Computed values

MgZn2O3 [Imm2], neutral O vacancy (site 1 of 3), under +1% of biaxial strain in the (100) plane ({110} on the underlying cubic axes), 30-atom cell, from the pure elements / r2SCAN (remark: doubtful: it includes the strain energy of another functional's geometry) / formation enthalpy 4.27 eV
TaWTe4 [P-6m2], neutral point defect v_Ta, 24-atom cell, chemical potentials of the pure elements / rev-vdW-DF2 / formation enthalpy 1.93 eV